Calculated properties

r2SCAN+rVV10 run on MnScInTe3 (space group P21/m) finished: Mn spin moment magnitude (with SOC) = 4.18 μB
r2SCAN+rVV10 run on RbPbMgCl6 (space group P-31c) finished: Pb spin moment magnitude (with SOC) = 0.19 μB
r2SCAN+U run on LiPbNpCl6 (space group P-31c) finished: Np spin moment magnitude (with SOC) = 3.56 μB, total spin moment (SOC included) = 3.87 μB per formula unit
r2SCAN+rVV10 run on K3BiPu2Te6 (space group C2/m) finished: Pu spin moment magnitude (with SOC) = 4.79 μB
r2SCAN+rVV10 run on GaNpBr4 (space group Imma) finished: Np spin moment magnitude (with SOC) = 3.61 μB
r²SCAN run on Hf2FeIr9 (space group P4/mmm) finished: Fe spin moment magnitude (with SOC) = 3.25 μB, total spin moment (SOC included) = 3.14 μB per formula unit
r²SCAN run on VNiPt2 (space group P4/mmm) finished: V spin moment magnitude (with SOC) = 1.54 μB, Ni spin moment magnitude (with SOC) = 0.32 μB, total spin moment (SOC included) = 1.18 μB per formula unit
r2SCAN+rVV10 run on FeNb4Te4 (space group Pbam) finished: Fe spin moment magnitude (with SOC) = 1.78 μB, total spin moment (SOC included) = 1.97 μB per formula unit
r²SCAN run on Li2UZr2S6 (space group C2/m) finished: U spin moment magnitude (with SOC) = 2.07 μB
r2SCAN+rVV10 run on KPb2PuBr8 (space group P2/m) finished: Pu spin moment magnitude (with SOC) = 4.63 μB, total spin moment (SOC included) = 4.85 μB per formula unit
r2SCAN+U+rVV10 run on PbMnGe2Cl8 (space group P-1) finished: Mn spin moment magnitude (with SOC) = 4.46 μB
r²SCAN run on TiTaMnFe (space group P4mm) finished: Ti spin moment magnitude (with SOC) = 0.20 μB, Fe spin moment magnitude (with SOC) = 0.79 μB, total spin moment (SOC included) = 0.15 μB per formula unit
r²SCAN run on VAu8 (space group I4/mmm) finished: V spin moment magnitude (with SOC) = 2.49 μB
r²SCAN run on TiAu5Zn4 (space group Pmmm) finished: Ti spin moment magnitude (with SOC) = 0.76 μB
r2SCAN+U run on AuU(PO4)2 (space group C2/m) finished: U spin moment magnitude (with SOC) = 0.82 μB
r2SCAN+U run on Sr2MnIrO6 (space group I4/m) finished: Mn spin moment magnitude (with SOC) = 3.35 μB, Ir spin moment magnitude (with SOC) = 0.72 μB, O spin moment magnitude (with SOC) = 0.11 μB
r²SCAN run on Ti4CoSn (space group P4/mcc) finished: Ti spin moment magnitude (with SOC) = 0.38 μB
r2SCAN+U run on Ca2MnTaO6 (space group P-1) finished: Mn spin moment magnitude (with SOC) = 3.32 μB
r2SCAN+U run on CuHgMn2O6 (space group C2/m) finished: Cu spin moment magnitude (with SOC) = 0.66 μB, Mn spin moment magnitude (with SOC) = 2.59 μB
r2SCAN+rVV10 run on U2ZrSe6 (space group C2/m) finished: U spin moment magnitude (with SOC) = 1.85 μB, total spin moment (SOC included) = 3.79 μB per formula unit
r²SCAN run on PbCrOsO6 (space group P312) finished: Cr spin moment magnitude (with SOC) = 2.08 μB, Os spin moment magnitude (with SOC) = 0.71 μB
r²SCAN run on VSn2 (space group I4/mcm) finished: V spin moment magnitude (with SOC) = 2.08 μB
r2SCAN+U+rVV10 run on KPbMnCl6 (space group C2/c) finished: Mn spin moment magnitude (with SOC) = 3.77 μB, total spin moment (SOC included) = 4.00 μB per formula unit
r²SCAN run on Rb3NpF6 (space group P21/c) finished: Np spin moment magnitude (with SOC) = 3.30 μB, total spin moment (SOC included) = 3.88 μB per formula unit